First-principles data

## TaNbMoMn in P4mm
PBEsol results
minimum optical phonon frequency ω_min at the Γ point (imaginary modes negative): 105.3 cm^-1

## Al2NP in Cm
MACE-MPA-0+D3(BJ) (machine-learned potential) results
minimum optical phonon frequency ω_min at the Γ point (imaginary modes negative): 130.1 cm^-1

## Sc3Ru3BP2 in P-62m
PBEsol results
minimum optical phonon frequency ω_min at the Γ point (imaginary modes negative): 167.1 cm^-1

## Ti5Co6Zn in Immm
PBEsol results
minimum optical phonon frequency ω_min at the Γ point (imaginary modes negative): 110.6 cm^-1

## Fe4Co4Ni5 in I4/m
PBEsol results
minimum optical phonon frequency ω_min at the Γ point (imaginary modes negative): 120.0 cm^-1

## Zr2Ni4ZnAl in No. 164
SevenNet-0 (machine-learned potential) results
minimum optical phonon frequency ω_min at the Γ point (imaginary modes negative): 83.77 cm^-1

## In2AlN2As in Imm2
PBEsol results
minimum optical phonon frequency ω_min at the Γ point (imaginary modes negative): 100.1 cm^-1

## LaZnSi in I41md
PET-MAD-S 1.6 (machine-learned potential) results
minimum optical phonon frequency ω_min at the Γ point (imaginary modes negative): 59.72 cm^-1

## TaNb6Mo2 in C2/m
PBEsol results
minimum optical phonon frequency ω_min at the Γ point (imaginary modes negative): 68.35 cm^-1

## BaCu2Si in Pmmn
PET-OMat-S (machine-learned potential) results
minimum optical phonon frequency ω_min at the Γ point (imaginary modes negative): -53.52 cm^-1

## Sr2Cu2Zn in No. 71
PBEsol results
minimum optical phonon frequency ω_min at the Γ point (imaginary modes negative): 83.16 cm^-1

## PtPd3Cu3 in R-3
PBEsol results
minimum optical phonon frequency ω_min at the Γ point (imaginary modes negative): 90.30 cm^-1

## Mg5In6Ga in No. 71
PBEsol results
minimum optical phonon frequency ω_min at the Γ point (imaginary modes negative): 51.01 cm^-1

## CsAc2F7 in No. 65
PBEsol results
minimum optical phonon frequency ω_min at the Γ point (imaginary modes negative): -37.18 cm^-1
ε∞ (isotropic average): 2.193
zero-frequency electronic refractive index (directional average): 1.481

## V5Al3 in No. 139
PBEsol results
minimum optical phonon frequency ω_min at the Γ point (imaginary modes negative): 153.0 cm^-1

## Y4RhNi in C2/c
PBEsol results
minimum optical phonon frequency ω_min at the Γ point (imaginary modes negative): 25.65 cm^-1